First-principles data

otherwise H-terminated diamond (111) surface, reaction H(g) + SiH2Cl* → SiH2* + HCl(g) (abstraction by a radical) at a surface C atom, a neighbouring C bears H, 0.88 nm² cell; transition-state theory on HSE06-D3(BJ)//r2SCAN+rVV10 (remark: r2SCAN+rVV10 missed its lab check on barriers); log₁₀ of the rate of crossing the barrier from the gas, per free site, in s⁻¹, at p = 1 Torr and T = 700 °C 3.0; log₁₀ of the rate of crossing the barrier from the gas, per free site, in s⁻¹, at p = 1 Torr and T = 900 °C 3.4; log₁₀ of the rate of crossing the barrier from the gas, per free site, in s⁻¹, at p = 1 Torr and T = 1100 °C 3.8
otherwise clean InN(10-10) surface, reaction H2(g) + C2H5* → H* + C2H6(g) (exchange with a surface group; the molecule's H atom bonds to the surface group's C atom, and the rest of the molecule stays on the surface) at a surface In atom, a neighbouring N bears H, 1.61 nm² cell; transition-state theory on HSE06-D3(BJ)//r2SCAN+rVV10 (remark: not checked against measurements); log₁₀ of the rate of crossing the barrier from the gas, per free site, in s⁻¹, at p = 1 Torr and T = 400 °C -3.6; log₁₀ of the rate of crossing the barrier from the gas, per free site, in s⁻¹, at p = 1 Torr and T = 550 °C -2.3; log₁₀ of the rate of crossing the barrier from the gas, per free site, in s⁻¹, at p = 1 Torr and T = 700 °C -1.3
α-cristobalite SiO2(101) with 4.9 NH2 per nm², etch step (*O)3SiF + HF(g) → (*O)2SiF2 + *OH (HF breaking the Si-O back bond, with a neighbouring group of the surface as the proton's relay), 1.63 nm² cell; transition-state theory on HSE06-D3(BJ)//r2SCAN+rVV10 (remark: r2SCAN+rVV10 missed its lab check on barriers; the surface is metastable, as it has a lower form); base-10 logarithm of the reaction rate in s⁻¹ per unoccupied site, starting from the gaseous reactant at 1 Torr and 25 °C -8.1; base-10 logarithm of the reaction rate in s⁻¹ per unoccupied site, starting from the gaseous reactant at 1 Torr and 250 °C -3.7; base-10 logarithm of the reaction rate in s⁻¹ per unoccupied site, starting from the gaseous reactant at 1 Torr and 600 °C -1.3; base-10 logarithm of the first-order rate constant in s⁻¹ for reaction of the adsorbed reactant at 25 °C -7.9; base-10 logarithm of the first-order rate constant in s⁻¹ for reaction of the adsorbed reactant at 250 °C 0.7; base-10 logarithm of the first-order rate constant in s⁻¹ for reaction of the adsorbed reactant at 600 °C 5.3
(001) surface of SnF4, ligand transfer F* + SiCl3(CH3) → Cl* + SiFCl2(CH3), which hands Cl to a top Sn atom (originally bonded to 6 F), 1.65 nm² cell; transition-state theory on ωB97M-V//r2SCAN+rVV10 (remark: r2SCAN+rVV10 missed its lab check on barriers); log10 of the rate per vacant site in s⁻¹ for barrier crossing from the gas phase, 1 Torr and 150 °C -6.9; log10 of the rate per vacant site in s⁻¹ for barrier crossing from the gas phase, 1 Torr and 250 °C -5.6; log10 of the rate per vacant site in s⁻¹ for barrier crossing from the gas phase, 1 Torr and 350 °C -4.6; log10 of the first-order rate constant in s⁻¹ for reaction of the adsorbed reactant at 150 °C 0.7; log10 of the first-order rate constant in s⁻¹ for reaction of the adsorbed reactant at 250 °C 2.8; log10 of the first-order rate constant in s⁻¹ for reaction of the adsorbed reactant at 350 °C 4.2
H/Si(001)-(2×1) with rebonded SB-type steps, reaction SiH3(g) + H* → SiH4(g) (abstraction by a radical) at a surface Si atom that is rebonded to a step, 4.73 nm² cell; transition-state theory on r2SCAN+rVV10 (remark: this method missed its lab check on barriers; a barrierless path may exist); log₁₀ of the rate of crossing the barrier from the gas, per free site, in s⁻¹, at p = 1 Torr and T = 400 °C 4.8; log₁₀ of the rate of crossing the barrier from the gas, per free site, in s⁻¹, at p = 1 Torr and T = 600 °C 4.7; log₁₀ of the rate of crossing the barrier from the gas, per free site, in s⁻¹, at p = 1 Torr and T = 800 °C 4.8
Ge(100)-2×1 with the dangling bond of every dimer atom saturated by one Br, etch step (*Ge)GeBr3 + HBr(g) → *GeH + GeBr4(g) (HBr breaking the last Ge-Ge back bond; once the site has reacted with 2 Br2), 1.28 nm² cell; transition-state theory on HSE06-D3(BJ)//r2SCAN+rVV10 with a ωB97M-V cluster correction (remark: r2SCAN+rVV10 missed its lab check on barriers; a barrierless path may exist; a higher saddle may lie on the way; includes the strain of a crowded layer; other bonds change too; the saddle covers only a later part of the step); base-10 logarithm of the reaction rate in s⁻¹ per unoccupied site, starting from the gaseous reactant at 1 Torr and 25 °C 2.2; base-10 logarithm of the reaction rate in s⁻¹ per unoccupied site, starting from the gaseous reactant at 1 Torr and 250 °C 2.5; base-10 logarithm of the reaction rate in s⁻¹ per unoccupied site, starting from the gaseous reactant at 1 Torr and 600 °C 2.8; log₁₀[k(25 °C)/s⁻¹] for crossing the barrier from the path's starting point -6.7; log₁₀[k(250 °C)/s⁻¹] for crossing the barrier from the path's starting point 0.9; log₁₀[k(600 °C)/s⁻¹] for crossing the barrier from the path's starting point 4.9
a-InGaZnO4 with 6.9 OH/nm², reaction O-SiH2I* + H2O → O-SiH2(OH)* + HI (co-reactant's ligand exchange; following O-H* + SiH2I2 → O-SiH2I* + HI; the grafted Si is bonded to one O of the surface), 1.16 nm² cell; transition-state theory on RPBE//r2SCAN+rVV10 (remark: r2SCAN+rVV10 missed its lab check on barriers; a higher saddle may lie on the way; a lower path may exist; one patch of a glass that a learned potential made); log₁₀ of the rate of crossing the barrier from the gas, per free site, in s⁻¹, at p = 1 Torr and T = 200 °C -4.0; log₁₀ of the rate of crossing the barrier from the gas, per free site, in s⁻¹, at p = 1 Torr and T = 300 °C -3.1; log₁₀ of the rate of crossing the barrier from the gas, per free site, in s⁻¹, at p = 1 Torr and T = 400 °C -2.5
bare GaAs(110) surface, reaction CCl4(g) → CCl3* + Cl* (dissociative adsorption; CCl3 goes to the As atom and Cl to the Ga atom) at two top atoms that face each other across a trough (bare Ga and bare As), 1.35 nm² cell; transition-state theory on RPBE//r2SCAN+rVV10 (remark: r2SCAN+rVV10 missed its lab check on barriers; its electronic state is in doubt; the path was followed in a higher electronic state); log₁₀ of the rate of crossing the barrier from the gas, per free site, in s⁻¹, at p = 1 Torr and T = 400 °C -4.4; log₁₀ of the rate of crossing the barrier from the gas, per free site, in s⁻¹, at p = 1 Torr and T = 550 °C -3.0; log₁₀ of the rate of crossing the barrier from the gas, per free site, in s⁻¹, at p = 1 Torr and T = 700 °C -2.1
hydroxylated α-Al2O3(0001), with 15.3 bridging OH per nm², reaction O-AlMe(OiPr)* + O3 → O-AlMe(OCMe2-OOOH)* (oxidant's insertion; following O-H* + AlMe2(OiPr) → O-AlMe(OiPr)* + CH4; the grafted Al is bonded to one O and one OH of the surface), 1.37 nm² cell; transition-state theory on RPBE//r2SCAN+rVV10 (remark: not checked against measurements; a barrierless path may exist; a higher saddle may lie on the way; a lower path may exist; a spin crossing wasn't calculated; one determinant describes ozone poorly); log₁₀ of the rate of crossing the barrier from the gas, per free site, in s⁻¹, at p = 1 Torr and T = 200 °C 1.1; log₁₀ of the rate of crossing the barrier from the gas, per free site, in s⁻¹, at p = 1 Torr and T = 300 °C 1.3; log₁₀ of the rate of crossing the barrier from the gas, per free site, in s⁻¹, at p = 1 Torr and T = 400 °C 1.5
clean (111)B surface of InAs with 2×2 reconstruction, reaction GaCl3(g) → GaCl2* + Cl* (dissociative adsorption) at two atoms of one trimer (bare As and bare As), 1.92 nm² cell; transition-state theory on HSE06-D3(BJ)//r2SCAN+rVV10 (remark: r2SCAN+rVV10 missed its lab check on barriers); log₁₀ of the rate of crossing the barrier from the gas, per free site, in s⁻¹, at p = 1 Torr and T = 400 °C -0.5; log₁₀ of the rate of crossing the barrier from the gas, per free site, in s⁻¹, at p = 1 Torr and T = 550 °C 0.0; log₁₀ of the rate of crossing the barrier from the gas, per free site, in s⁻¹, at p = 1 Torr and T = 700 °C 0.3; log₁₀ of the first-order rate constant for reaction from the adsorbed state, in s⁻¹, at 400 °C 1.8; log₁₀ of the first-order rate constant for reaction from the adsorbed state, in s⁻¹, at 550 °C 3.8; log₁₀ of the first-order rate constant for reaction from the adsorbed state, in s⁻¹, at 700 °C 5.2
bare GaP(110), etch step PF3(g) → F (on 1 Ga) + PF2 (on 1 P) (PF3 breaking its P-F bond), 1.25 nm² cell; transition-state theory on r2SCAN+rVV10 (remark: not checked against measurements); log10 of the rate per vacant site in s⁻¹ for barrier crossing from the gas phase, 1 Torr and 25 °C -0.2; log10 of the rate per vacant site in s⁻¹ for barrier crossing from the gas phase, 1 Torr and 250 °C 0.3; log10 of the rate per vacant site in s⁻¹ for barrier crossing from the gas phase, 1 Torr and 600 °C 0.7; log10 of the first-order rate constant in s⁻¹ for reaction of the adsorbed reactant at 25 °C 2.4; log10 of the first-order rate constant in s⁻¹ for reaction of the adsorbed reactant at 250 °C 6.5; log10 of the first-order rate constant in s⁻¹ for reaction of the adsorbed reactant at 600 °C 8.7
(0001) face of β-Si3N4 bearing 6.0 NH2 and 6.0 NH per 100 Å², reaction N-SiH2(NH2)* + NH3 → N-SiH(NH2)2* + H2 (co-reactant's ligand exchange; following N-H* + SiH2(NEt2)2 → N-SiH2(NEt2)* + HNEt2 and then N-SiH2(NEt2)* + NH3 → N-SiH2(NH2)* + HNEt2; the grafted Si is bonded to one NH of the surface), 1.50 nm² cell; transition-state theory on r2SCAN+rVV10 (remark: this method missed its lab check on barriers); base-10 logarithm of the forward reaction rate (s⁻¹ per vacant site) for the gaseous reactant at 1 Torr and 100 °C -13.3; base-10 logarithm of the forward reaction rate (s⁻¹ per vacant site) for the gaseous reactant at 1 Torr and 200 °C -10.2; base-10 logarithm of the forward reaction rate (s⁻¹ per vacant site) for the gaseous reactant at 1 Torr and 300 °C -8.2; base-10 logarithm of the forward reaction rate (s⁻¹ per vacant site) for the gaseous reactant at 1 Torr and 400 °C -6.7; log10 of the first-order rate constant in s⁻¹ for barrier crossing from the adsorbed state at 100 °C -8.5; log10 of the first-order rate constant in s⁻¹ for barrier crossing from the adsorbed state at 200 °C -4.3
hydroxylated monoclinic HfO2(-111), with 2.3 terminal OH and 2.3 bridging OH per nm², reaction O-H* + Ge2H6 → O-GeH3* + GeH4 (first ligand exchange; GeH3 = germyl), 1.31 nm² cell; transition-state theory on HSE06-D3(BJ)//r2SCAN+rVV10 (remark: r2SCAN+rVV10 missed its lab check on barriers); base-10 logarithm of the forward reaction rate (s⁻¹ per vacant site) for the gaseous reactant at 1 Torr and 100 °C -4.2; base-10 logarithm of the forward reaction rate (s⁻¹ per vacant site) for the gaseous reactant at 1 Torr and 200 °C -3.2; base-10 logarithm of the forward reaction rate (s⁻¹ per vacant site) for the gaseous reactant at 1 Torr and 300 °C -2.6; base-10 logarithm of the forward reaction rate (s⁻¹ per vacant site) for the gaseous reactant at 1 Torr and 400 °C -2.1; log10 of the first-order rate constant in s⁻¹ for barrier crossing from the adsorbed state at 100 °C -3.4; log10 of the first-order rate constant in s⁻¹ for barrier crossing from the adsorbed state at 200 °C -0.1
Si0.5Ge0.5(100)-(2×1) with its dimer atoms each bearing one Cl, etch step H(g) → H (on its neighbour Si), with the surface's Si-Si parted (the first reaction of H• near the Si-Si back bond of (*Ge)(*GeCl)(*Si)SiCl), 1.22 nm² cell; transition-state theory on r2SCAN+rVV10 (remark: this method missed its lab check on barriers; a lower path may exist; another bond may react more easily; one random arrangement of the alloy; semilocal DFT tends to lower or remove radicals' barriers; the saddle may be that of another motion); log10 of the rate per vacant site in s⁻¹ for barrier crossing from the gas phase, 1 Torr and 25 °C 5.7; log10 of the rate per vacant site in s⁻¹ for barrier crossing from the gas phase, 1 Torr and 250 °C 5.5; log10 of the rate per vacant site in s⁻¹ for barrier crossing from the gas phase, 1 Torr and 600 °C 5.4
H-terminated 2×1 surface of 3C-SiC(001), reaction AlCH3(g) + H* → AlH(CH3)* (insertion in a surface bond) at a surface Si atom, 1.52 nm² cell; transition-state theory on ωB97M-V//r2SCAN+rVV10 (remark: not checked against measurements); log₁₀ of the rate of crossing the barrier from the gas, per free site, in s⁻¹, at p = 1 Torr and T = 1100 °C -0.1; log₁₀ of the rate of crossing the barrier from the gas, per free site, in s⁻¹, at p = 1 Torr and T = 1350 °C 0.4; log₁₀ of the rate of crossing the barrier from the gas, per free site, in s⁻¹, at p = 1 Torr and T = 1600 °C 0.8
2×1-reconstructed Ge(001), otherwise H-terminated, reaction SiHCl3(g) → SiHCl2* + Cl* (dissociative adsorption; SiHCl2 goes to the Ge atom and Cl to the Sn atom) at the two atoms of one dimer (bare Ge and bare Sn), 2.56 nm² cell; transition-state theory on r2SCAN+rVV10 (remark: this method missed its lab check on barriers); log₁₀ of the rate of crossing the barrier from the gas, per free site, in s⁻¹, at p = 1 Torr and T = 300 °C -0.9; log₁₀ of the rate of crossing the barrier from the gas, per free site, in s⁻¹, at p = 1 Torr and T = 400 °C -0.6; log₁₀ of the rate of crossing the barrier from the gas, per free site, in s⁻¹, at p = 1 Torr and T = 500 °C -0.4; log₁₀ of the first-order rate constant for reaction from the adsorbed state, in s⁻¹, at 300 °C 6.6; log₁₀ of the first-order rate constant for reaction from the adsorbed state, in s⁻¹, at 400 °C 7.4; log₁₀ of the first-order rate constant for reaction from the adsorbed state, in s⁻¹, at 500 °C 7.9
amorphous Si2N2O with 1.7 NH2, 3.4 OH and 3.4 NH per nm², etch step (*O)SiF3 + HCl(g) → *OH + SiClF3(g) (HCl breaking the last Si-O back bond; once the site has reacted with 2 HF; the site also has a dative bond to *NH2), at the Si that starts bonded to F at 1.64, F at 1.64, F at 1.67, N at 1.75 and O at 1.77 Å, whose 1.77 Å bond breaks, 1.18 nm² cell; transition-state theory on RPBE//r2SCAN+rVV10 (remark: r2SCAN+rVV10 missed its lab check on barriers; a higher saddle may lie on the way; its edge-sharing tetrahedra may be unusually reactive; one patch of a glass that a learned potential made; one site of one small amorphous model; the reference surface relaxed to a lower form; the surface is metastable, as it has a lower form); base-10 logarithm of the reaction rate in s⁻¹ per unoccupied site, starting from the gaseous reactant at 1 Torr and 25 °C -43.0; base-10 logarithm of the reaction rate in s⁻¹ per unoccupied site, starting from the gaseous reactant at 1 Torr and 250 °C -23.6; base-10 logarithm of the reaction rate in s⁻¹ per unoccupied site, starting from the gaseous reactant at 1 Torr and 600 °C -13.2